[DFT-LDA] tetragonal AuHf₂In (space group I4/mmm, no. 139): average DOS within approximately ±0.4 eV of the Fermi level = 0.845 states/eV per atom
[rMS-RPBEl] orthorhombic As₂Ga₃InNP (space group Pmm2, no. 25), superlattice with 1/1 periodicity: average DOS within approximately ±0.4 eV of the Fermi level = 0.074 states/eV per atom